- 4H-SiC (P63mc), Ga on Si's site next to interstitial F, in its lowest form at each charge: HSE06 (remark: the pair may not be bound; not checked against measurements) lowest of the three principal elastic dipole components, charge -2, Fermi level pinned to the VBM (positive = lattice dilation) 16.0 eV, intermediate principal value of the elastic dipole tensor (positive = expansive) for charge state -2, Fermi level at the VBM 17.6 eV, largest elastic dipole eigenvalue at charge -2, Fermi energy at the valence-band maximum (positive if the lattice expands) 25.1 eV
- monoclinic HfO2 (P2_1/c), Cu–Zr complex (Cu_i–Zr_Hf), lowest-energy structure taken separately for each charge: HSE06 (remark: not checked against measurements) lowest of the three principal elastic dipole components, charge +1, Fermi level pinned to the VBM (positive = lattice dilation) 4.5 eV, intermediate principal value of the elastic dipole tensor (positive = expansive) for charge state +1, Fermi level at the VBM 8.6 eV, largest elastic dipole eigenvalue at charge +1, Fermi energy at the valence-band maximum (positive if the lattice expands) 13.7 eV
- sapphire (Al2O3), Ge–F complex (Ge_Al–F_O), lowest-energy structure taken separately for each charge: HSE06 (remark: not checked against measurements) lowest principal elastic dipole moment at charge 0 (positive sign: defect expands the lattice) 13.8 eV, intermediate principal elastic dipole component, charge 0 (sign convention: positive = expansive) 20.0 eV, elastic dipole tensor, max. principal value (q = 0, > 0 for expansion) 22.9 eV
- wurtzite GaN (P63mc), Ge on Ga's site next to Li on Ga's site, in its lowest form at each charge: HSEsol (remark: not checked against measurements) lowest of the three principal elastic dipole components, charge +1, Fermi level pinned to the VBM (positive = lattice dilation) -1.1 eV, intermediate principal value of the elastic dipole tensor (positive = expansive) for charge state +1, Fermi level at the VBM 2.7 eV, largest elastic dipole eigenvalue at charge +1, Fermi energy at the valence-band maximum (positive if the lattice expands) 6.7 eV
- cubic Y2O3 (Ia-3), N–Ca complex (N_O–Ca_Y), lowest-energy structure taken separately for each charge: r2SCAN (remark: the supercell may bias an open shell's anisotropy; not checked against measurements) lowest of the three principal elastic dipole components, charge +1, Fermi level pinned to the VBM (positive = lattice dilation) -2.6 eV, intermediate principal value of the elastic dipole tensor (positive = expansive) for charge state +1, Fermi level at the VBM 4.3 eV, largest elastic dipole eigenvalue at charge +1, Fermi energy at the valence-band maximum (positive if the lattice expands) 9.5 eV